Simulation summary

the gas-phase reaction MoOF4 + SiH(OSiH3)3 → MoH(OSi(OSiH3)3)F4 (second reactant: a molecular model of a hydride; surface modeled: silica) was studied in ωB97M-V//ωB97X-D3(BJ) (remark: not checked against measurements), where its ΔH‡ (298 K, singlet path, vs. separated reactants) equals 119.0 kJ mol⁻¹. Within HSE06, Be on Si's site in 4H-SiC (space group P63mc) (on the 2b site with 4 C neighbours at a mean 1.89 Å) (remark: may be too deep; a lower state may be missing; the host's gap may be too narrow) is found to have a (0/-1) CTL above the VBM of 0.40 eV, a (0/-1) CTL below the CBM of 2.74 eV, a (-1/-2) CTL above the VBM of 1.13 eV and a (-1/-2) CTL below the CBM of 2.01 eV. Measurements on SiC (6H, P63mc) find a defect level above the valence band of 0.6 eV (for Be, acceptor, one of several levels listed) and a defect level above the valence band of 0.4 eV (for Be, acceptor, first level, thermal ionisation). Measurements on SiC (phase not stated) find a defect level above the valence band of 0.6 eV (for Be, acceptor, second of two levels, simplified model analysis, Hall measurements) and a defect level above the valence band of 0.42 eV (for Be, Hall mobility, acceptor, one of two levels of double acceptor, simplified analysis, Hall measurements). the reaction Me-amd* + HCOOH* → HMe-amd* + HCOO* on Ru(10-15) (HMe-amd: N,N'-dimethylacetamidine, Me-amd: N,N'-dimethylacetamidinate) was studied in harmonic transition-state theory on RPBE//rev-vdW-DF2, where its log10 of the forward rate constant in site⁻¹ s⁻¹ at 200 °C and unit coverages equals 8.4, its log10 of the forward rate constant in site⁻¹ s⁻¹ at 300 °C and unit coverages equals 9.3, its log10 of the forward rate constant in site⁻¹ s⁻¹ at 400 °C and unit coverages equals 9.8 and its log10(k_rev/s⁻¹) at 300 °C, per site at unit coverages equals 4.5. Within r2SCAN on r2SCAN+rVV10 geometries, a Ti atom (in Cl3Ti; bonded to 3 Cl, and to 2 O of the surface) of reacted TiCl4 (split into Cl3Ti (on Al and O) and Cl (on Al)) on bare amorphous Al2O3 (coverage 0.90 per nm²) (remark: one small patch, and a learned potential made the glass; other products may be lower) is found to have a net Bader charge of the titanium atom in the ground state of 2.10 e.